crystal  system  functional  remark  result
amorphous InGaZnO₄  O atom (bonded to 2 In, 1 Ga and 1 Zn; to 1 In, 1 Ga and 1 Zn without the defect; 3.60 Å from the defect) at an O vacancy holding one H (charge +1; as H on metal; the missing O was bonded to 1 In, 1 Ga and 2 Zn; nearest metals Ga at 2.0 Å, Zn at 2.2 Å, Zn at 2.4 Å, In at 3.0 Å and Ga at 3.1 Å)  HSE06 on r2SCAN geometries  such values missed their lab check; a learned potential made the glass; the sign means little, as η is near 1  quadrupole coupling C_Q of ¹⁷O -2.76 MHz
uncovered TiN(100) substrate  recoil ejection of N from the surface, outermost N atom with 5 N-Ti bonds to the surface, recoil along the outward surface normal, 0.71 nm² cell, 0 K  r2SCAN molecular dynamics  not checked against measurements; from the kinematics of one elastic head-on hit from behind, so not a sputtering threshold  minimum He ion energy to give the threshold recoil 13.6 eV; minimum Ne ion energy to give the threshold recoil 9.70 eV; minimum Ar ion energy to give the threshold recoil 12.2 eV; minimum Kr ion energy to give the threshold recoil 19.1 eV; minimum Xe ion energy to give the threshold recoil 26.9 eV; minimum electron energy to give the threshold recoil 56.8 keV